At the PET-OMAD-S (machine-learned potential) level, tetragonal In5 P4 Sb1 [#119] shows a ΔEf of -0.2 eV atom⁻¹.
At the DFT-HSE06 level, Sn3Ge2SiN8 [R3m] shows a ΔEf of 0.1 eV atom⁻¹.
At the DFT-PBEsol level, LaRhGa5 [P4/mmm] shows a ΔEf of -0.6 eV atom⁻¹.
According to DFT-PBEsol, rhombohedral Co3 Cu1 Ta2 [#166] has a ΔEf of -0.2 eV atom⁻¹.
According to DFT-r2SCAN, monoclinic Si2 Ti1 Zr1 [#11] has a ΔEf of -0.9 eV atom⁻¹.
At the RPA@r2SCAN level, monoclinic H8 Pd1 Pt1 Sr2 [#12] shows a ΔEf of -0.5 eV atom⁻¹.
At the MACE-MPA-0 (machine-learned potential) level, Zr3C [Immm] shows a ΔEf of -0.4 eV atom⁻¹.
According to DFT (LDA), L11 PdPt (remark: doubtful: it includes the strain energy of another functional's geometry) has a ΔEf of 0.0 eV atom⁻¹.